Calculated properties

| compound | space group | case | method | remark | net magnetic moment μ [Bohr magnetons per atom] | lab value |
|---|---|---|---|---|---|---|
| MgCuAl4O8 | F-43m | +2% uniaxial strain along [001] | PW91 | - | 0.07 | - |
| Ce2CoAgIn | Pmc21 | - | PBE | - | 0.04 | - |
| tetragonal ZrVF<sub>6</sub> | I4/mmm | - | PBEsol | - | 0.00 | - |
| tetragonal Ni<sub>4</sub>Co<sub>4</sub>CN | P4/mmm | - | HSE06 | - | 0.97 | - |
| hexagonal Ni<sub>2</sub>CoPd | P-6m2 | - | LDA | - | 0.83 | - |
| FeCoNi6 | P4/mmm | - | PW91 | - | 1.04 | - |
| Li4TaCo3O8 | R-3m | -4.5% uniaxial strain along [0001] | RPBE | - | 0.62 | - |
| trigonal CdMn<sub>3</sub>Se<sub>4</sub> | P3m1 | +1.6% biaxial strain in the (0001) plane | PBE | - | 1.88 | - |
| CdCl2-type NiI<sub>2</sub> | - | - | LDA | - | 0.00 | - |
| tetragonal WCrSe<sub>6</sub> | P4/mmm | - | PBEsol | doubtful | 0.22 | - |
| Gd2Fe17C | C2/m | - | PBE+U | - | 1.17 | - |
| monoclinic Li<sub>2</sub>VCrO<sub>4</sub> | C2/m | -1.5% uniaxial strain along [001] | PBE | - | 0.00 | - |
| trigonal Hf<sub>2</sub>CrN<sub>3</sub> | P-3m1 | - | rSCAN | - | 0.37 | - |
| tetragonal La<sub>2</sub>TiGaO<sub>6</sub> | P4/mmm | on the lattice of La2TiScO6 | PBEsol | - | 0.07 | - |
| tetragonal IrCo<sub>2</sub>Al | P4/mmm | - | r²SCAN | - | 0.87 | - |
| Co2Pt3Ni | C2/m | -1% biaxial strain in the (001) plane | PBEsol | - | 0.87 | - |
| monoclinic MnCoSb<sub>2</sub>As<sub>2</sub> | Pm | at 4 GPa | PBEsol | - | 0.13 | - |
| monoclinic Cu<sub>2</sub>V<sub>2</sub>O<sub>7</sub> | C2/m | +2.25% shear strain between [100] and [010] | PBE | - | 0.00 | - |
| ZnMnSeTe | R-3m | spins alternating (0001) planes | PBEsol | - | 0.05 | - |
| tetragonal Mn<sub>4</sub>Co<sub>4</sub>CN | P4/mmm | at 1.5 GPa | PBE | - | 1.41 | - |
| orthorhombic Ti<sub>4</sub>Cr<sub>4</sub>CN<sub>7</sub> | Amm2 | - | PBEsol | doubtful | 0.56 | - |
| L12 Fe<sub>3</sub>Ni | Pm-3m | -3.6% biaxial strain in the (111) plane | PBE | - | 1.27 | - |
| orthorhombic Fe<sub>3</sub>Pd<sub>2</sub> | Fmmm | on the lattice of Fe3Co2 | PBEsol | - | 1.39 | - |
| L12 Pd3Fe | Pm-3m | -2.4% biaxial strain in the (001) plane | PBE | - | 1.06 | unstrained Pd3Fe (Cu3Au type, Pm-3m): saturation moment per atom 1.06 μB (300 K) |
| orthorhombic RbMnNiF<sub>6</sub> | Imma | - | r²SCAN | - | 0.22 | - |
| isoferroplatinum (Pt<sub>3</sub>Fe) | - | - | PBEsol | - | 1.07 | Pt3Fe (disordered, Fm-3m): saturation moment per atom 1 μB (disordered by plastic deformation, 24.9 at.% Fe) |
| rhombohedral CaFe<sub>4</sub>O<sub>8</sub> | R-3m | - | PBE | - | 0.46 | - |
| CsCl-type MnHg | - | - | PW91 | - | 0.00 | - |
| orthorhombic Rb<sub>5</sub>FeO<sub>4</sub> | Pmn2<sub>1</sub> | - | r²SCAN | - | 0.00 | - |
| hexagonal WReSe<sub>4</sub> | P-6m2 | - | HSEsol | - | 0.17 | - |
| orthorhombic CrTa<sub>2</sub>VO<sub>8</sub> | Cmmm | - | PBE+U | - | 0.00 | - |
| CoAu3AgCd3 | P4mm | - | r²SCAN | - | 0.24 | - |